DFT results

According to DFT-r2SCAN, Mg4AgAu5 (P4/mmm) has an ω<sub>p</sub> of 7.84 eV, a Fermi-surface rms average of v<sub>F</sub> of 12.5 ×10⁵ m/s, a ρ<sub>0</sub> × λ of 10.4 ×10⁻¹⁶ Ω m², a lowest plasma frequency ω<sub>p</sub> of 7.66 eV, a plasma frequency along the direction where it is highest of 7.92 eV and a resistivity × MFP along the best axis of 9.88 ×10⁻¹⁶ Ω m².
At the DFT-r2SCAN level, Ni6AgAl (P4/mmm) shows an ω<sub>p</sub> of 5.01 eV, a Fermi-surface rms average of v<sub>F</sub> of 3.95 ×10⁵ m/s, a ρ<sub>0</sub> × λ of 9.50 ×10⁻¹⁶ Ω m², a lowest plasma frequency ω<sub>p</sub> of 4.84 eV, a plasma frequency along the direction where it is highest of 5.09 eV and a resistivity × MFP along the best axis of 9.31 ×10⁻¹⁶ Ω m².
At the DFT-r2SCAN level, Zn<sub>3</sub>RhHf<sub>4</sub> (No. 123) shows an ω<sub>p</sub> of 3.12 eV, a Fermi-surface rms average of v<sub>F</sub> of 4.17 ×10⁵ m/s, a ρ<sub>0</sub> × λ of 21.9 ×10⁻¹⁶ Ω m², a lowest plasma frequency ω<sub>p</sub> of 2.57 eV, a plasma frequency along the direction where it is highest of 3.37 eV and a resistivity × MFP along the best axis of 19.6 ×10⁻¹⁶ Ω m².
According to DFT-r2SCAN, Th3P4-type La<sub>3</sub>S<sub>4</sub> has an ω<sub>p</sub> of 2.06 eV, a Fermi-surface rms average of v<sub>F</sub> of 1.94 ×10⁵ m/s and a ρ<sub>0</sub> × λ of 24.0 ×10⁻¹⁶ Ω m².